1. InSc3O6 (space group R3), -1% biaxial strain in the (0001) plane: DFT-PBE volume 12.2 Å³ per atom
2. Ga3PSb2 (space group No. 44), under biaxial strain of -2.4% in the (010) plane: r²SCAN+rVV10 volume 24.6 Å³ per atom
3. SnSi5C6 (space group No. 156): HSE06@PBE calculated band gap 1.64 eV
4. WMo3Se8 (space group Imm2), -0.8% biaxial strain in the (010) plane: PBE+D3(BJ) (remark: doubtful) mean electron mass 0.48 electron masses
5. ordered W0.25Mo0.75Te2 (space group No. 44): DFT-HSE06 calculated smallest direct gap 1.304 eV
6. C5Si (space group No. 156), under biaxial strain of +1.5% in the (0001) plane: non-SCC DFTB+LJ (tight binding) mean electron mass 0.57 electron masses
7. CuPt-ordered CuGaS2: DFT (LDA) energy of formation -0.58 eV per atom
8. cubic PbTiO3 (space group Pm-3m): PW91 calculated band gap 1.60 eV